Computed values

Calculations on Y<sub>4</sub>Cu<sub>4</sub>O<sub>4</sub>Se<sub>3</sub>S (I4mm, #107) with r²SCAN+rVV10 (remark: doubtful: it includes the strain energy of another functional's geometry) yield a heat of formation of -2.25 eV/atom.